Calculated properties

formula, space group, system, theory, remark, result
an extra Bi atom in amorphous W50Si20N30, -, "relaxed from the largest voids, mean over sites", DFT-r2SCAN, a learned potential made the glass, Bader charge of Bi (at the easiest hop's saddle) 0.29 e; Bader volume of Bi (at the easiest hop's saddle) 21.5 Å³; magnetic moment of Bi (at the easiest hop's saddle) 0 μB; distance from Bi to its nearest atom (at the easiest hop's saddle) 2.47 Å
TiN, Fm-3m, Bi on Ti's site, DFT-r2SCAN, -, Bader charge of Bi 1.68 e; magnetic moment of Bi 0 μB; relaxation volume 14.4 Å³; shortest Bi-N distance 2.27 Å
interstitial Bi in amorphous W₂C, -, "starting positions at the largest voids, after relaxation, mean over sites", DFT-r2SCAN, a learned potential made the glass, Bader charge of Bi (at the easiest hop's saddle) 0.13 e; Bader volume of Bi (at the easiest hop's saddle) 19.9 Å³; magnetic moment of Bi (at the easiest hop's saddle) 0 μB; distance from Bi to its nearest atom (at the easiest hop's saddle) 2.49 Å
α-Ge, -, "Bi_Ge–S_Ge center, at the measured lattice, charge +1, atom: Bi with 3 Ge at 2.69 Å and 1 S at 3.22 Å, part of the defect", DFT-r2SCAN, -, Bader charge of Bi (ground state) 0.16 e
extra bismuth atom in porous organosilicate glass (SiCOH) with a 2:3 methyl-to-Si ratio, -, "charge 0 e, most stable site in each amorphous cell, cell-averaged", DFT-r2SCAN, the glass is a bond-switching model, Bader charge of Bi 0.07 e; net spin moment 3 μB